Simulation summary

Within r2SCAN meta-GGA, C40 TaSi2 is found to have a permittivity at 633 nm (ε1) of 20 and a permittivity at 633 nm (ε2) of 15.

Within r2SCAN+SOC, FeCoIr2 [I4/mmm, tetragonal] is found to have an orbital moments (spins along c, Fe) of 0.066 μB, an orbital moments (spins along c, Co) of 0.077 μB, an orbital moments (spins along [110], Fe) of 0.087 μB and an orbital moments (spins along [110], Co) of 0.080 μB.

Cs4AuI3 [Cmmm, orthorhombic] was studied in r2SCAN+rVV10 shifted to the HSE06 gap, where its onset of direct absorption at 1 per μm equals 4.04 eV, its theoretical onset above band gap equals 0.05 eV, its onset of direct absorption at 10 per μm equals 4.06 eV, its direct absorption at 589 nm equals 0.00 per μm and its efficiency of an ideal solar cell 0.5 μm thick by direct absorption equals 0.0 %.

Ni2NbIn [Fm-3m] was studied in r2SCAN meta-GGA, where its volume equals 14.5 Å³ per atom.

Na3Cu4S4 [Pbam] was studied in r2SCAN meta-GGA, where its colour CIELAB (L*) equals 50, its colour CIELAB (a*) equals -3, its colour CIELAB (b*) equals -3 and its colour CIELAB (C*) equals 4.

Within r2SCAN meta-GGA, SrGeOS2 [P212121, orthorhombic] is found to have a quadrupole coupling size (Ge) of 33.3 MHz, a highest NQR line (Ge) of 5.12 MHz, a field gradient Vzz (O) of 10.2 ×10²¹ V/m², a field gradient's asymmetry (O) of 0.65, a quadrupole coupling size (O) of 6.33 MHz and a highest NQR line (O) of 1.78 MHz.

La2Pd6Sb3 [P-62m, hexagonal] was studied in r2SCAN meta-GGA, where its states at the Fermi level equals 0.35 per eV per atom.

C2H5N3O4S2 [P212121, orthorhombic] was studied in r2SCAN+rVV10, where its distance to the next valence band equals 0.00 eV.

ThSiTe [I4/mmm, tetragonal] was studied in r2SCAN+rVV10, where its permittivity at 633 nm (ε1) equals 11 and its permittivity at 633 nm (ε2) equals 8.7.

YCuMgSe3 [P21/m, monoclinic] was studied in r2SCAN meta-GGA, where its electron density of states mass equals 0.53 m_e, its effective density of conduction states at 300 K equals 9.6e+18 per cm³, its distance to the next conduction band equals 0.41 eV, its hole mass equals 0.92 m_e, its hole density of states mass equals 2.4 m_e and its effective density of valence states at 300 K equals 9.6e+19 per cm³.

Within r2SCAN meta-GGA, ZrMn2C2 [P-3m1, trigonal] is found to have a mean Bader basin volume (Zr) of 12.0 Å³, a mean Bader basin volume (Mn) of 9.7 Å³ and a mean Bader basin volume (C) of 11.5 Å³.

Within r2SCAN+U, TlMnGaF6 [P312] is found to have an effective density of valence states at 300 K of 4e+20 per cm³, a distance to the next valence band of its spin of 0.00 eV and a distance to the valence top of the other spin of 1.15 eV.

Rb5Rh2O6 [C2/c, monoclinic] was studied in r2SCAN meta-GGA, where its volume equals 21.4 Å³ per atom.

Within HSE06 hybrid DFT, Mg5(BO3)3F [Pnma, orthorhombic] is found to have a theoretical band gap of 7.27 eV.

HfTiPd [P4/nmm, tetragonal] was studied in r2SCAN meta-GGA, where its resistivity times mean free path along worst axis equals 18.0 ×10⁻¹⁶ Ω m².

KTl3Mo2O8 [P-3m1, trigonal] was studied in r2SCAN meta-GGA, where its electrons per atom (filled shells, Mo 4d) equals 3.5, its band centre from the valence band top (filled shells, Mo 4d) equals -3.99 eV, its electrons per atom (filled shells, O 2p) equals 4.8 and its band centre from the valence band top (filled shells, O 2p) equals -2.26 eV.

Within r2SCAN+rVV10, PuBrCl [P3m1, trigonal] is found to have a formation energy of -2.00 eV per atom.

Within r2SCAN+U+rVV10, KLiFe2Cl8 [C2/m, monoclinic] is found to have an energy above hull of 29 meV/atom and a density of 2.30 g/cm³.

YScPt [P-62m, hexagonal] was studied in r2SCAN meta-GGA (remark: metallic, and in good metals electrons carry most of the heat), where its bulk over shear modulus equals 4.07, its longitudinal sound speed equals 3.93 km/s, its transverse sound speed equals 1.69 km/s, its mean sound speed equals 1.91 km/s, its Debye temperature equals 201 K and its minimum lattice thermal conductivity equals 0.51 W/(m K).

SrGa6 [P4/mmm] was studied in r2SCAN meta-GGA, where its wavelength (dip in reflectance) equals 480 nm and its reflectance (dip in reflectance) equals 58 %.

Within r2SCAN meta-GGA, Zr4ZnSn [P4/mcc] is found to have a mean Bader basin volume (Zr) of 20.1 Å³, a mean Bader basin volume (Zn) of 21.8 Å³ and a mean Bader basin volume (Sn) of 27.1 Å³.

Mn6Ga2N [P4/mmm] was studied in r2SCAN meta-GGA, where its permittivity at 633 nm (ε1) equals -0.38 and its permittivity at 633 nm (ε2) equals 15.

BaZn5Ga7 [Imm2, orthorhombic] was studied in r2SCAN meta-GGA, where its width of hyperbolic range equals 0.00 eV and its mean interband ε2 from 800 to 2500 nm equals 92.

Ra2MnWO6 [Fm-3m, cubic] was studied in r2SCAN+U, where its electrons per atom (filled shells, Mn 3d) equals 5.2, its band centre from the valence band top (filled shells, Mn 3d) equals -2.08 eV, its electrons per atom (filled shells, W 5d) equals 3.0, its band centre from the valence band top (filled shells, W 5d) equals -4.44 eV, its electrons per atom (filled shells, O 2p) equals 5.1 and its band centre from the valence band top (filled shells, O 2p) equals -2.59 eV.

Zr2Pt2Bi [P4/mbm, tetragonal] was studied in r2SCAN meta-GGA, where its nearest neighbours (Pt–Pt) equals 2.81 Å, its nearest neighbours (Zr–Pt) equals 2.84 Å and its nearest neighbours (Pt–Bi) equals 3.05 Å.

MgInGa2 [Cmcm, orthorhombic] was studied in r2SCAN meta-GGA, where its reflectance (450 nm) equals 81 %, its reflectance (550 nm) equals 79 %, its reflectance (633 nm) equals 76 % and its reflectance (650 nm) equals 75 %.

CoUO4 [Imma] was studied in r2SCAN+U, where its largest spin moment within a sphere equals 2.57 μB and its best other order less best altermagnet equals -3.9 meV per magnetic atom.

Within r2SCAN meta-GGA, SrMg2InSn [I4mm, tetragonal] is found to have an electrons per atom (filled shells, Sn 5p) of 4.0 and a band centre from the Fermi level (filled shells, Sn 5p) of -2.24 eV.

NiCu2Al3 [P4/mmm] was studied in r2SCAN meta-GGA, where its states at the Fermi level per eV per atom of its element (Ni 3d) equals 0.24, its states at the Fermi level per eV per atom of its element (Cu 3d) equals 0.047 and its states at the Fermi level per eV per atom of its element (Al 3p) equals 0.18.

Within r2SCAN shifted to the HSE06 gap, Ba4Ta2O9 [P-3c1, trigonal] is found to have a refractive index at 589 nm (across c) of 1.99 and a refractive index at 589 nm (along c) of 1.92.

C16H12Cl4N2 [P21/c] was studied in r2SCAN meta-GGA, where its r2SCAN gap without the coupling equals 2.34 eV.

MoIrGa [I4mm, tetragonal] was studied in r2SCAN meta-GGA, where its volume equals 14.5 Å³ per atom.